First-principles data

| Compound | Symmetry | System | Theory | Remark | Initial-state N 1s core-level binding energy shift relative to the pristine crystal for an atom 0.9 Å from the defect center [eV] | Initial-state N 1s core-level binding energy shift relative to the pristine crystal for an atom 1.9 Å from the defect center [eV] | Average change in nitrogen 1s binding energy from its perfect-crystal value for 2 atoms 2.5 Å from the defect center (initial-state approximation) [eV] | Initial-state Si 2p core-level binding energy shift relative to the pristine crystal for an atom 2.6 Å from the defect center [eV] | Average change in nitrogen 1s binding energy from its perfect-crystal value for 2 atoms 2.7 Å from the defect center (initial-state approximation) [eV] | Initial-state N 1s core-level binding energy shift relative to the pristine crystal for an atom 3.1 Å from the defect center [eV] |
|---|---|---|---|---|---|---|---|---|---|---|
| beta-Si3N4 | P6_3/m | (B_{Si} + Ge_{Si}) complex, in the q = -1 charge state | r2SCAN | such values missed their lab check | -0.67 | -0.80 | -0.42 | -0.67 | -0.92 | -0.38 |